Calculated properties

- antipolar Pbca-Hf0.5Zr0.5O2 with 12.5% of the host cations replaced by yttrium and 6.25% by tungsten, fully relaxed Hf13Zr13Y4W2O64 supercell, one special quasi-random structure: r2SCAN (remark: not checked against measurements) shortest edge of the pseudocubic cell 5.060 Å, middle edge of the pseudocubic cell 5.109 Å, longest edge of the pseudocubic cell 5.270 Å
- an extra Rh atom in amorphous ZrO2, Fermi level at mid-gap: r²SCAN+rVV10 on r²SCAN geometries (remark: not checked against measurements; a learned potential made the glass) most stable charge state 1 e
- wurtzite AlN (P63mc), Li-for-Al substitution (Li_Al), charge 0, spin 1, about Cs symmetry, nucleus: Li with 4 N at 1.90 to 2.29 Å, part of the defect, 2.2 Å from the atom with the most spin: r²SCAN on HSE06 geometries isotropic ⁷Li hyperfine coupling a -10.1 MHz, axial ⁷Li hyperfine coupling b (A∥ = a + 2b) -1.23 MHz, quadrupole coupling eQVzz/h of ⁷Li 0.40 MHz, net spin on the atom (in its Voronoi cell) 0.055 electrons
- 4H-SiC, pair made of a Ga-for-Si substitution and a vanadium-for-Si substitution, 4H polytype, charge -1, spin 1/2, on the hexagonal site of Si and the quasi-cubic site of Si, about Cs symmetry, nucleus: Ga with 4 C at 1.99 to 2.02 Å, part of the defect, 3.08 Å from the atom with the most spin: HSE06 (remark: rough, as it's sensitive to the k-mesh; the isotropic part lacks core polarization) isotropic ⁶⁹Ga hyperfine coupling a -0.45 MHz, axial ⁶⁹Ga hyperfine coupling b (A∥ = a + 2b) -1.95 MHz
- sinoite (Si2N2O), Al-vacancy pair (Al_Si–V_O), charge state -1, C1 symmetry: PBEsol at r²SCAN's lattice mean distance from Al to 3 N neighbours (for the defect's Al) 1.864 Å
- amorphous mixed oxide of indium, gallium and zinc in the atomic proportions 2:3:1, O atom (neighbours Ga at 1.82 Å (which has 4 O), In at 2.05 Å (5 O), In at 2.15 Å (6 O); 1.91 Å from the defect) at an O vacancy (charge +2; the missing O was bonded to 2 In, 1 Ga and 1 Zn; nearest metals In at 2.3 Å, In at 2.6 Å, Zn at 2.7 Å, Ga at 2.7 Å and In at 3.4 Å): LAK ΔSCF on r²SCAN geometries (remark: not checked against measurements; a learned potential made the glass; without the cell's charged background, about 0.2 eV higher per unit of positive charge) core-level O 1s binding-energy shift (relative to its element's mean in the defect-free film) 0.79 eV
- monoclinic Ga2O3, C-Fe pair (C_O–Fe_Ga), lowest-energy configuration for each charge state: HSE06 (remark: the pair may not be bound; not checked against measurements) relaxation volume (charge 0) 6.9 Å³
- amorphous In-Ga-Zn oxide (In:Ga:Zn = 10:1:1), In atom (bonded to 4 O; to 5 O without the defect; 3.63 Å from the defect) at an O vacancy (charge +2; the missing O was bonded to 2 In and 1 Zn; nearest metals Zn at 1.7 Å, In at 2.5 Å, In at 2.6 Å, In at 3.4 Å and In at 3.5 Å): LAK on r²SCAN geometries (remark: such values missed their lab check, which had only other elements; a learned potential made the glass) quadrupole coupling C_Q of ¹¹⁵In -284 MHz
- N-doped monoclinic Hf0.5Zr0.5O2 (P21/c) with N on 3.12% of anion sites and charge-compensating vacancies on 1.56% of O sites, epitaxially strained to the (001) plane of the polar phase at -2% biaxial strain, in its own lowest-energy orientation, single Hf16Zr16O61N2 SQS: r2SCAN (remark: not checked against measurements) shortest edge of the pseudocubic cell 4.952 Å, middle edge of the pseudocubic cell 5.157 Å, longest edge of the pseudocubic cell 5.392 Å
- cubic Y2O3 (Ia-3), Al on Y's site next to N on O's site, charge 0, spin 1/2, on the Y site with 6 O at a mean 2.28 Å, about C1 symmetry, nucleus: O with 4 Y at 2.22 to 2.31 Å, 4.69 Å from the atom with the most spin: r²SCAN on HSE06 geometries (remark: the sign means little, as η is near 1) quadrupole coupling eQVzz/h of ¹⁷O 0.89 MHz
- alpha-Al2O3 (R-3c), C on O's site next to Ga on Al's site, in its lowest form at each charge: HSE06 (remark: the supercell may bias an open shell's anisotropy; not checked against measurements) change in formation energy at a hydrostatic volume change of -1.5% (charge -1, Fermi level at the valence band top) 236 meV, change in formation energy at a hydrostatic volume change of +1.5% (charge -1, Fermi level at the valence band top) -232 meV, change in formation energy at -2% biaxial strain in the (001) plane (charge -1, Fermi level at the valence band top) 466 meV, change in formation energy at +2% biaxial strain in the (001) plane (charge -1, Fermi level at the valence band top) -683 meV, change in formation energy at -1% strain under uniaxial stress along [100] in the most favourable orientation (charge -1, Fermi level at the valence band top) 60 meV, change in formation energy at +1% strain under uniaxial stress along [100] in the most favourable orientation (charge -1, Fermi level at the valence band top) -142 meV
- t-HfO2 (101) slab in vacuum (P42/nmc, 6 cation layers), indexing cell: 3.6 × 3.6 × 5.2 Å, surfaces: bare, defects per 45 Å² cell: 2 In_Hf and 1 V_O, dopant position: outermost cation layer: one-shot HSE06 on r²SCAN+rVV10 orbitals and geometries (remark: the same calculation in r2SCAN+rVV10 missed its lab check; includes the doped film's leaving its phase; the doped film is only metastable with the dopants in the middle; includes a rearrangement of a face with the dopants in the middle) segregation energy from the film's middle (negative if favorable) -1.137 eV per In
- hydrogen interstitial (H_i) in the vicinity of the Si(001)–SiO2 interface (structural model 2), 1.2 Å into the Si from interface 1, bonded to 2 Si at charge +1, bonded to 1 O at charge -1: r2SCAN (remark: one site in one model; the H stays a proton, with its electrons on the stack's own atoms; the same calculation in HSE06 missed its lab check) transition level above valence band of Si (0/-1) 0.63 eV
- amorphous ternary oxide containing gallium and zinc in a mole ratio of 5 to 1, O atom (neighbours Ga at 1.85 Å (which has 4 O), Ga at 1.88 Å (4 O), Ga at 1.93 Å (4 O); 2.43 Å from the defect) at an O vacancy (charge +2; the missing O was bonded to 3 Ga; nearest metals Ga at 2.0 Å, Ga at 2.1 Å, Ga at 2.7 Å, Ga at 2.7 Å and Zn at 3.2 Å), spectral broadening 1 eV, measured ZnO peak used as the energy calibration standard: LAK with a full core hole on r²SCAN geometries (remark: such values missed their lab check; a learned potential made the glass) onset of the O K-edge absorption (where the cross-section reaches 0.25 Mb) 532.84 eV, centroid of the O K-edge absorption (over 528 to 548 eV) 538.64 eV, peak energy of the O K-edge absorption (1st of 2 peaks) 534.2 eV, peak energy of the O K-edge absorption (2nd of 2 peaks) 537.2 eV
- zinc-blende SiGe (F-43m), Co at an interstitial site (Co_i), an ordered alloy, charge 0, spin 3/2, about Td symmetry, nucleus: Ge with 4 Si at 2.40 Å, 4.81 Å from the atom with the most spin, mean of 4 alike: DD-PBE0 on HSE06 geometries net spin on the atom (in its Voronoi cell) 0.001 electrons
- bilayer of α-In2Se3-type In2S3 (fourfold side up) on α-In2Se3-type In2S3 (fourfold side down) midway between AbBcA BaCcB and AbBcA CbAaC stacking, in-plane lattice strained -4% along both axes, site letters run upward, cations lowercase and anions uppercase: r²SCAN+rVV10 (remark: not checked against measurements; a layer's own planes slip at some shifts, so it may keep its form only by symmetry) energy relative to AbBcA BaCcB stacking 15.96 meV per unit cell, interlayer spacing between the facing atomic planes 3.175 Å
- gas-phase dissociative electron attachment e⁻ + ZrCl3(OEt) → ZrCl2(OEt) + Cl⁻: CCSD(T)//ωB97X-D3(BJ) (remark: not checked against measurements) thermochemical threshold energy at 0 K 1.47 eV
- boundary diffusion of B along the commensurate (coincidence) Cu(111)/3C-SiC(111) interface, Si termination, 13:9 supercell match, relative rotation 13.9°, with the strain (-1.4% and -1.4%) applied to SiC: RPBE (remark: the same calculation in r2SCAN missed its lab check; an idealized interface) migration barrier of the interstitial B (along [-101]) 1.19 eV, migration barrier of the interstitial B (along [1-21]) 1.19 eV
- ZrSiO4 (I41/amd), vacancy-vacancy pair (V_O–V_Si), -1 charge state, S = 1/2, symmetry close to C1: r²SCAN on HSE06 geometries (remark: this charge is never the stable one) net spin on all the O atoms 1.00 electrons, net spin on all the Si atoms 0.01 electrons, net spin on all the Zr atoms -0.01 electrons
- rutile MgF2, Cd-for-Mg substitution (Cd_Mg): r2SCAN (remark: this charge state isn't settled) distance from the Cd atom to its nearest neighbour, F (charge +1) 2.05 Å, displacement of the Cd atom from the lattice site (charge +1) 0.01 Å
- gaseous TiCl3Br, name: bromotrichlorotitanium: G0W0@ωB97X-D3(BJ)//ωB97X-D3(BJ) (remark: not checked against measurements) binding energy of occupied level 1 (counted from the highest, with levels of like energy grouped) 11.3 eV, binding energy of occupied level 2 (counted from the highest, with levels of like energy grouped) 11.9 eV, binding energy of occupied level 3 (counted from the highest, with levels of like energy grouped) 12.7 eV, binding energy of occupied level 4 (counted from the highest, with levels of like energy grouped) 12.7 eV, binding energy of occupied level 5 (counted from the highest, with levels of like energy grouped) 13.0 eV, binding energy of occupied level 6 (counted from the highest, with levels of like energy grouped) 13.2 eV
- amorphous form of In2O3, In atom (bonded to 6 O; 3.62 Å from the defect) at interstitial H (charge -1; as a hydroxyl; nearest metals In at 2.6 Å, In at 2.7 Å, In at 2.7 Å, In at 2.7 Å and In at 2.9 Å): r2SCAN (remark: not checked against measurements; a learned potential made the glass; it may ionize in a larger cell; metals trap two of the electrons, and in HSE06 such forms are almost never as stable as charge +1; without the cell's charged background, about 0.2 eV higher per unit of positive charge; with the core hole its sign may differ) initial-state In 1s binding-energy shift (relative to its element's mean in the defect-free film) -0.08 eV, initial-state In 1s binding-energy shift (relative to the same atom without the defect) -0.09 eV
- Ge(100)-(2×1), with one H on each dimer atom, surface Ge atom (bonded to 3 Ge, and to Ga of the adsorbate; 0.1 Å above the adsorbate-free surface's top heavy atom) beside the adsorbed product of the step Ge-H* + GaMe3 → Ge-GaMe2* + CH4, coverage 0.78 per nm²: r²SCAN+rVV10 (remark: the product may have lower forms) shortest bond length Ge-Ge 2.46 Å, longest bond length Ge-Ge 2.52 Å, bond length Ge-Ga (to the adsorbate) 2.45 Å
- amorphous mixed oxide of indium, gallium and zinc in the atomic proportions 5:1:3, O atom (bonded to 4 In at 2.14 to 2.21 Å), pristine, quenched model 5: r²SCAN with semicore states (remark: such values missed their lab check; a learned potential made the glass) quadrupole coupling C_Q of ¹⁷O 2.43 MHz